Computed values

TiSTe [P3m1] was studied in rev-vdW-DF2, where its density of states within about 0.2 eV of the Fermi level equals 0.471 states/eV per atom.

Co₂FeNiS₆ [R3] was studied in LDA, where its density of states within about 0.2 eV of the Fermi level equals 0.458 states/eV per atom.

HfO [I41md] was studied in HLE17, where its density of states within about 0.2 eV of the Fermi level equals 0.176 states/eV per atom and its mean Fermi velocity equals 1.882 10⁵ m/s.

AuAgIn₂ [P3m1] (external pressure of 1 GPa) was studied in r²SCAN (remark: doubtful: the cell's symmetry or starting geometry may have kept it from a lower structure), where its density of states within about 0.2 eV of the Fermi level equals 0.330 states/eV per atom and its mean Fermi velocity equals 9.944 10⁵ m/s.

Within r²SCAN, Ca₄RhSn₃ [Pmm2] is found to have a density of states within about 0.2 eV of the Fermi level of 0.508 states/eV per atom.

Ni₇CuN₂ [P4/mmm] was studied in r²SCAN+SOC, where its density of states within about 0.2 eV of the Fermi level equals 0.949 states/eV per atom, its largest spin moment on one atom equals 1.057 μB and its largest orbital moment on one atom, in size equals 0.084 μB.

CaAu₂Sn₇ [I4/mmm] (+2.25% strain applied along the [001] axis) was studied in r²SCAN, where its density of states within about 0.2 eV of the Fermi level equals 0.390 states/eV per atom and its uniaxial stress, positive in tension equals 1.042 GPa.

Within GGA-PBEsol, IrF4 [Fdd2] (+1% biaxial strain in the (100) plane) is found to have a density of states within about 0.2 eV of the Fermi level of 0.702 states/eV per atom, a spin polarisation near the Fermi level of -89.98 %, a largest spin moment on one atom of 0.657 μB, an energy relative to the unstrained cell of 0.045 meV/atom and a mean in-plane stress, positive in tension of 0.498 GPa.

FeCoPd6 [P4/mmm] was studied in PBEsol+SOC, where its density of states within about 0.2 eV of the Fermi level equals 1.314 states/eV per atom, its largest spin moment on one atom equals 3.193 μB and its largest orbital moment on one atom, in size equals 0.150 μB.

Within LDA, SrScFe₄Ge₄ [C2/m] is found to have a density of states within about 0.2 eV of the Fermi level of 1.058 states/eV per atom, a spin polarisation near the Fermi level of -53.61 % and a largest spin moment on one atom of 1.037 μB.

Within LDA, LaScO [P4/nmm] (on the lattice of LaAlO) is found to have a density of states within about 0.2 eV of the Fermi level of 1.374 states/eV per atom.

Ni₂AuAgSn₄ [P2/m] was studied in BEEF-vdW, where its density of states within about 0.2 eV of the Fermi level equals 0.466 states/eV per atom.

Within optB88-vdW, AlB₄P₄Sb [Imm2] is found to have a density of states within about 0.2 eV of the Fermi level of 0.024 states/eV per atom.

As measured, MnTe2 (pyrite, Pa-3) has an ordered moment of 5 μB (for Mn). manganese ditelluride [Cmce] was studied in HSE, where its density of states within about 0.2 eV of the Fermi level equals 0.356 states/eV per atom, its spin polarisation near the Fermi level equals 67.33 % and its largest spin moment on one atom equals 3.990 μB.

Within M06-SX, Ca₅Ag₄Al [P4/mmm] (remark: doubtful) is found to have a density of states within about 0.2 eV of the Fermi level of 0.484 states/eV per atom.

Hf3RhFe2Al3 [P-62m] was studied in HSE, where its density of states within about 0.2 eV of the Fermi level equals 0.575 states/eV per atom.

Within MS0, Pd₅NiGe₄ [Pm] (+1.5% strain applied along the [100] axis) is found to have a density of states within about 0.2 eV of the Fermi level of 0.196 states/eV per atom.

Co₂CuIn₄ [C2/m] (keeping the Co₂CuAl₄ lattice) was studied in HSE, where its density of states within about 0.2 eV of the Fermi level equals 0.212 states/eV per atom, its spin polarisation near the Fermi level equals -18.31 % and its largest spin moment on one atom equals 1.357 μB.

ordered Ge₀.₅Sn₀.₅OBr [P4mm] was studied in rev-vdW-DF2, where its density of states within about 0.2 eV of the Fermi level equals 0.542 states/eV per atom.

AgPd₂Zn [Fm3̄m] was studied in SCAN, where its density of states within about 0.2 eV of the Fermi level equals 0.196 states/eV per atom.

Ti₃Pb [I4/mmm] was studied in MS-PBEl, where its density of states within about 0.2 eV of the Fermi level equals 1.162 states/eV per atom and its mean Fermi velocity equals 2.392 10⁵ m/s.

VRu₃ [Pm3̄m] (keeping the VCo₃ lattice) was studied in r²SCAN+SOC, where its density of states within about 0.2 eV of the Fermi level equals 0.768 states/eV per atom.

ScAuPd₄ [F4̄3m] (keeping the ErAuPd₄ lattice) was studied in PBEsol+U, where its density of states within about 0.2 eV of the Fermi level equals 0.649 states/eV per atom.

Fe₃Ni [Cmmm] was studied in r²SCAN, where its density of states within about 0.2 eV of the Fermi level equals 0.743 states/eV per atom, its mean Fermi velocity equals 3.935 10⁵ m/s, its spin polarisation near the Fermi level equals -64.15 %, its largest spin moment on one atom equals 2.864 μB and its orbital moment of the most magnetic element equals 0.049 μB.

Ru₄CuAl₅ [P4/mmm] (+3% axial strain along [100] at fixed cross-section) was studied in TASK, where its density of states within about 0.2 eV of the Fermi level equals 0.537 states/eV per atom.

Within LDA, V7Ru [I4/mmm] is found to have a density of states within about 0.2 eV of the Fermi level of 1.040 states/eV per atom.

ordered Ta₀.₂₅Nb₀.₇₅As₀.₂₅P₀.₇₅ [Cm] was studied in rSCAN, where its density of states within about 0.2 eV of the Fermi level equals 0.128 states/eV per atom.

ω-titanium (+0.5% strain applied along the [0001] axis) was studied in GGA-PBEsol (remark: doubtful: the average over energy may be far from the value at the Fermi level itself, and can even change the other way), where its density of states within about 0.2 eV of the Fermi level equals 0.999 states/eV per atom.

Within r²SCAN, L12 PdCu₃ (-3% axial strain along [111] at fixed cross-section) is found to have a density of states within about 0.2 eV of the Fermi level of 0.328 states/eV per atom, a mean Fermi velocity of 7.617 10⁵ m/s, an energy relative to the unstrained cell of 10.56 meV/atom and a uniaxial stress, positive in tension of -9.340 GPa.

Ti₅Ta [P6̄2m] (+2.4% axial strain along [0001] at fixed cross-section) was studied in r²SCAN, where its density of states within about 0.2 eV of the Fermi level equals 1.385 states/eV per atom, its energy relative to the unstrained cell equals 6.993 meV/atom and its uniaxial stress, positive in tension equals 5.019 GPa.

LiBi [P63/mmc] was studied in r²SCAN (remark: doubtful), where its density of states within about 0.2 eV of the Fermi level equals 0.361 states/eV per atom.

Within r²SCAN, CaZn5As4 [P-3m1] is found to have a density of states within about 0.2 eV of the Fermi level of 0.119 states/eV per atom.